Simulation summary

Mn3Al9Si (P63/mmc), Ag substituting for Mn, 1 in 6 by r2SCAN meta-GGA (remark: doubtful: the moment doesn't fit the electron count, so bands are partly filled on this k-mesh) => net spin moment of the cell 8.664 μB, largest spin moment on one atom 2.126 μB
Ag2CuPO4 (P1), neutral Ag monovacancy (V_Ag) (5-fold site), supercell of 32 atoms by TM => net spin moment of the cell 1.001 μB, largest spin moment on one atom 0.341 μB
Na2SrSnCl6 (R3), neutral Cl vacancy (site 1 of 2), 30-atom cell by r2SCAN meta-GGA => net spin moment of the cell 1 μB, largest spin moment on one atom 0.303 μB
Sc4C3 (I-43d), Br dopant on a C site (Br_C), 1/12 substitution by N12 (remark: doubtful: a missing or small moment may come from starting with too little spin, or none) => net spin moment of the cell 0.034 μB, largest spin moment on one atom 0.002 μB
Si2Se, Bi substituting for Se in a sheet, 1 in 16 by DFT (PBEsol) (remark: doubtful) => net spin moment of the cell 0.500 μB, largest spin moment on one atom 0.165 μB
baddeleyite-type TiO2 (P21/c), Mg substituting for Ti, 1 in 8 by EV93 (remark: doubtful: the moment doesn't fit the electron count, so bands are partly filled on this k-mesh) => net spin moment of the cell 1.29 μB, largest spin moment on one atom 0.524 μB
Mg2CdZnO4 (P4/mmm), neutral Zn monovacancy (V_Zn), supercell of 32 atoms by MS0 (remark: doubtful: the moment doesn't fit the electron count, so bands are partly filled on this k-mesh) => net spin moment of the cell 1.877 μB, largest spin moment on one atom 0.171 μB
tetragonal SrTiO3 (I4/mcm), H substituting for O (6-fold site), 1 in 24 by r2SCAN+D3(BJ) (remark: doubtful: the moment doesn't fit the electron count, so bands are partly filled on this k-mesh) => net spin moment of the cell 0.629 μB, largest spin moment on one atom 0.090 μB
LaFeO3 (Pnma), H substituting for O (5-fold site), 1 in 24 by HSE06 hybrid DFT => net spin moment of the cell 29 μB, largest spin moment on one atom 4.042 μB
Zn2SiO4-V, Co dopant on a Zn site (Co_Zn) (site 2 of 3), 1/8 substitution by PBEsol+SOC => net spin moment of the cell 2.995 μB, largest spin moment on one atom 2.569 μB, largest orbital moment on one atom, in size 0.249 μB
CsKSb3 (Fmmm), neutral K monovacancy (V_K), supercell of 30 atoms by rVV10 (remark: doubtful) => net spin moment of the cell 0.004 μB, largest spin moment on one atom 0.000 μB
NiC2N2S2 (C2/m), neutral N vacancy, 42-atom cell by DFT-LDA (remark: doubtful: the moment doesn't fit the electron count, so bands are partly filled on this k-mesh) => net spin moment of the cell 9.912 μB, largest spin moment on one atom 1.227 μB
Rb2BaO2 (C2/m), La substituting for Ba, 1 in 7 by HSE06 hybrid DFT (remark: doubtful) => net spin moment of the cell 0.000 μB, largest spin moment on one atom 0.000 μB
Rb2ZrClBr5 (I4mm), Se dopant on a Cl site (Se_Cl), 1/4 substitution by HSE06 hybrid DFT => net spin moment of the cell 1 μB, largest spin moment on one atom 0.596 μB
La3NiInSbS6 (P1), close pair by DFT (PBEsol) (remark: not the ground state; doubtful: the moment doesn't fit the electron count, so bands are partly filled on this k-mesh) => net spin moment of the cell 3.185 μB, largest spin moment on one atom 1.027 μB
lithium niobate-type MgTiO3, Ru dopant on a Ti site (Ru_Ti), 1/8 substitution by DFT (PBEsol) => net spin moment of the cell 2 μB